DFT results

CsSnI3 (I4/mcm) was studied in DFT-r2SCAN, where its lowest ω_opt(Γ) (< 0 if imaginary) equals -28.35 cm-1.
Within PET-OMat-S (machine-learned potential), CsReCl6 (R-3, no. 148) is found to have a lowest ω_opt(Γ) (< 0 if imaginary) of 28.53 cm-1.
Within DFT-HSE06, SrAlO3 (Pm-3m, no. 221) is found to have a lowest ω_opt(Γ) (< 0 if imaginary) of 202.1 cm-1.
Ga6AlN7 (I-4m2, no. 119) was studied in DFT-PBEsol, where its lowest ω_opt(Γ) (< 0 if imaginary) equals 98.14 cm-1, its average ε_∞ equals 5.758, its orientation-averaged phonon thermal conductivity at room temperature equals 109.8 W/mK, its lattice thermal conductivity κ_⊥ (normal to c) at room temperature equals 129.4 W/mK, its κ_l,avg (300 K, no isotope scattering) equals 125.8 W/mK and its long-wavelength refractive index n_∞ averaged over polarisation directions equals 2.400.